{"formula": "SrCa2Pb4S7", "sg": "I4/mmm", "xc": "HSE06 with spin-orbit coupling where it matters, at 300 K", "HSE06 density-of-states hole mass mdh [m0]": 1.13}